DFT results

[PBEsol + dilute-defect thermodynamics] PdAl [P213], Al excess of 0.2 at.% (remark: the same calculation in r2SCAN missed its lab check on diffusion in compounds): effective activation energy for diffusion via the Pd interstitial at 300 °C (formation + migration) = 4.98 eV